Calculated properties

| crystal | symmetry | system | method | remark | result |
|---|---|---|---|---|---|
| Sb2STe2 | P3m1 | (0001)-plane biaxial strain: -3.6%, cell clamped out of plane | PBE+D3(BJ) | doubtful | strain energy per atom 27.80 meV atom⁻¹ |
| InAg7S4 | C2/m | - | PBEsol | without LO-TO splitting | highest phonon wavenumber at q = 0 (without LO–TO splitting) 378 cm⁻¹ |
| Ba3ZrRuSnO9 | Amm2 | - | SevenNet-l3i5 (machine-learned potential) | - | lowest optical phonon frequency at Γ (imaginary shown as negative) -98.70 cm⁻¹ |
| Mo2Co2NiSi4 | P3m1 | biaxially strained by -1.5% in the (0001) plane | PET-MAD-S 1.6 (machine-learned potential) | - | atomic volume 13.3 Å^3/atom |